[r2SCAN+rVV10] free-standing HfO₂ slab (parent phase: polar orthorhombic Pca21, orientation: (011), cation layers: 8), polar axis along c, each face with 1 × (2 N substituted for 3 O) per 37 Å² surface cell (remark: not checked against measurements; includes the effect of the field from its faces' net charge; the bare film is only metastable): energy of the substituted film plus released H₂O minus that of the bare film plus consumed NH₃, per 3 O replaced by 2 N = 4.245 eV